DFT results

ClH$_3$Si (space group Cmc2$_1$, no. 36), at a pressure of 1 GPa; LDA (remark: doubtful); hole effective mass m$_h$* harmonically averaged over directions 1.374 m_0
Mg$_2$Pb$_3$Se$_2$Te$_3$ (space group Immm, no. 71); r2SCAN; hole effective mass m$_h$* harmonically averaged over directions 0.329 m_0
Cd2Ge3O8 (space group C2/m); PBEsol (remark: doubtful); hole effective mass m$_h$* harmonically averaged over directions 1.828 m_0
MgMnO$_6$Te (space group P312, no. 149), at a pressure of 4 GPa; LDA (remark: not the ground state); hole effective mass m$_h$* harmonically averaged over directions 2.830 m_0; largest local magnetic moment (spin contribution) 2.554 μ_B
C7H4F2Se (space group P21/m), at 1 GPa; rVV10 (remark: doubtful: the cell isn't fully relaxed); hole effective mass m$_h$* harmonically averaged over directions 2.411 m_0
GdAgS2 (space group R-3m); PBEsol; hole effective mass m$_h$* harmonically averaged over directions 0.293 m_0
Pb$_3$S$_2$Se$_2$Zn (space group P3m1, no. 156); r2SCAN; hole effective mass m$_h$* harmonically averaged over directions 0.634 m_0
CaCu3InS4 (space group Ama2); AM05; hole effective mass m$_h$* harmonically averaged over directions 0.710 m_0
Mg$_6$O$_8$Ti (space group Fm$\bar{3}$m, no. 225), +2% strain along the [001] axis, no transverse cell relaxation; LAK; hole effective mass m$_h$* harmonically averaged over directions 1.981 m_0
BeLi$_2$Se$_4$Sn (space group I$\bar{4}$, no. 82), at a pressure of 0.5 GPa; SG4; hole effective mass m$_h$* harmonically averaged over directions 0.510 m_0
GeMgS$_3$ (space group C2/c, no. 15); SCAN; hole effective mass m$_h$* harmonically averaged over directions 1.149 m_0
Li$_2$O (space group Pnma, no. 62); r2SCAN; hole effective mass m$_h$* harmonically averaged over directions 1.566 m_0
GeO$_3$Sn (space group R$\bar{3}$, no. 148); rev-vdW-DF2; hole effective mass m$_h$* harmonically averaged over directions 0.589 m_0
InGa2Al3As6 (space group P3m1), +1.6% uniaxial strain along [11-20]; r2SCAN; hole effective mass m$_h$* harmonically averaged over directions 0.259 m_0; E$_{strain}$ 1.994 meV per atom; uniaxial stress (+ tensile, − compressive) 1.713 GPa
AgF$_6$Na$_2$Tl (space group R3, no. 146), ε$_{biax}$ = -1% in the (11$\bar{2}$0) plane; LDA (remark: doubtful); hole effective mass m$_h$* harmonically averaged over directions 9.107 m_0
Br$_4$HgPbTl$_2$ (space group C2/m, no. 12), ε$_{biax}$ = -1% in the (100) plane; GLLB-SC; hole effective mass m$_h$* harmonically averaged over directions 0.569 m_0
Xe (space group Fm$\bar{3}$m, no. 225), at a pressure of 4.5 GPa; r²SCAN+D3(BJ); hole effective mass m$_h$* harmonically averaged over directions 0.793 m_0
hafnon (HfO$_4$Si), ε_[110] = -0.75%, uniaxial; PBEsol; hole effective mass m$_h$* harmonically averaged over directions 2.302 m_0; E$_{strain}$ 0.350 meV per atom; uniaxial stress (+ tensile, − compressive) -1.227 GPa
C$_6$H$_2$Br$_4$ (space group P2$_1$/c, no. 14); r²SCAN+D3(BJ) (remark: doubtful); hole effective mass m$_h$* harmonically averaged over directions 1.686 m_0
Al$_2$Mg$_2$MnS$_6$ (space group C2/m, no. 12); r2SCAN (remark: doubtful); hole effective mass m$_h$* harmonically averaged over directions 1.448 m_0
PbH$_{3}$BrClF (space group Pnma, #62), fixed SnH$_{3}$BrClF cell; rVV10; hole effective mass m$_h$* harmonically averaged over directions 2.499 m_0
CS2 (space group P42/mnm); r²SCAN+D3(BJ) (remark: doubtful); hole effective mass m$_h$* harmonically averaged over directions 0.983 m_0
Cu$_3$PSSe$_3$ (space group Cm, no. 8); r2SCAN; hole effective mass m$_h$* harmonically averaged over directions 0.286 m_0; G$_{Hill}$ 31.60 GPa; Hill-averaged Young's modulus 83.17 GPa; Voigt-Reuss-Hill Poisson ratio ν$_{VRH}$ 0.316; polycrystalline longitudinal elastic wave velocity v$_l$ 4.750 km/s
brookite TiO2 (space group Pbca); TASK; hole effective mass m$_h$* harmonically averaged over directions 1.502 m_0; optical transition energy (median) 6.415 eV; vs expt.: TiO2 (anatase, I41/amd): hole mass = 0.8 m_e (298 K)